First-principles data

Crystal & Space group & Case & Method & Remark & Result \\
\hline
monoclinic HfO$_{2}$ & P2$_{1}$/c & H$_{\mathrm{i}}$ center, charge +1, C1 symmetry, atom: the defect's H, with 1 O and 1 Hf as neighbours & r2SCAN & - & on-site force constant (stiffest axis, with all other atoms held) 42.5 eV/Å²; on-site force constant (middle axis, with all other atoms held) 3.16 eV/Å²; on-site force constant (softest axis, with all other atoms held) 2.09 eV/Å²; harmonic zero-point energy with H less that with D 89 meV \\
alpha-quartz SiO$_{2}$ & P3$_{2}$21 & C$_{\mathrm{Si}}$ center, charge +1, C1 symmetry, atom: the defect's C, with 3 O as neighbours & r2SCAN & - & on-site force constant (stiffest axis, with all other atoms held) 76.3 eV/Å²; on-site force constant (middle axis, with all other atoms held) 71.7 eV/Å²; on-site force constant (softest axis, with all other atoms held) 18.5 eV/Å² \\
4H-SiC & P6$_{3}$mc & C$_{\mathrm{Si}}$–C$_{\mathrm{i}}$ complex, 4H polytype, charge -1, Cs symmetry, atom: one of the defect's two C, with 3 C as neighbours & r2SCAN & - & on-site force constant (stiffest axis, with all other atoms held) 48.3 eV/Å²; on-site force constant (middle axis, with all other atoms held) 22.4 eV/Å²; on-site force constant (softest axis, with all other atoms held) 14.2 eV/Å² \\
bixbyite In2O3 & Ia-3 & C on O's site next to Mo on In's site, charge +3, C1 symmetry, atom: the defect's C, with 1 O, 1 Mo and 1 In as neighbours & r2SCAN & - & on-site force constant (stiffest axis, with all other atoms held) 55.6 eV/Å²; on-site force constant (middle axis, with all other atoms held) 15.5 eV/Å²; on-site force constant (softest axis, with all other atoms held) 11.2 eV/Å² \\
β-Si3N4 & P63/m & Si on N's site next to interstitial H, charge 0, C1 but nearly Cs symmetry, atom: the defect's H, with 1 Si as neighbours & r2SCAN & - & on-site force constant (stiffest axis, with all other atoms held) 18.3 eV/Å²; on-site force constant (middle axis, with all other atoms held) 2.46 eV/Å²; on-site force constant (softest axis, with all other atoms held) 1.49 eV/Å²; harmonic zero-point energy with H less that with D 66 meV \\
diamond cubic Si & Fd-3m & In on Si's site next to interstitial O, charge +1, Cs symmetry, atom: the defect's O, with 2 Si as neighbours & r2SCAN & the structure may be metastable in r2SCAN & on-site force constant (stiffest axis, with all other atoms held) 43.1 eV/Å²; on-site force constant (middle axis, with all other atoms held) 5.51 eV/Å²; on-site force constant (softest axis, with all other atoms held) 2.03 eV/Å² \\
β-Ga2O3 & C2/m & C on O's site next to Zr on Ga's site, charge -1, at a 6-fold site of Ga and a 4-fold site of O, C1 symmetry, atom: the defect's C, with 3 Ga and 1 Zr as neighbours & r2SCAN & - & on-site force constant (stiffest axis, with all other atoms held) 34.8 eV/Å²; on-site force constant (middle axis, with all other atoms held) 21.5 eV/Å²; on-site force constant (softest axis, with all other atoms held) 16.4 eV/Å² \\
HfZrO4 & Pc & Si on Hf's site next to a vacancy of Zr, polar orthorhombic phase, Hf and Zr in alternate (001) planes, charge -4, C1 symmetry, atom: the defect's Si, with 4 O and 1 Hf as neighbours & r2SCAN & - & on-site force constant (stiffest axis, with all other atoms held) 57.0 eV/Å²; on-site force constant (middle axis, with all other atoms held) 42.0 eV/Å²; on-site force constant (softest axis, with all other atoms held) 28.6 eV/Å² \\
zinc-blende SiGe & - & H$_{\mathrm{i}}$ center, an ordered alloy, charge -1, C3v symmetry, atom: the defect's H, with 1 Si as neighbours & r2SCAN & - & on-site force constant (stiffest axis, with all other atoms held) 7.47 eV/Å²; on-site force constant (middle axis, with all other atoms held) 2.40 eV/Å²; on-site force constant (softest axis, with all other atoms held) 2.36 eV/Å²; harmonic zero-point energy with H less that with D 54 meV \\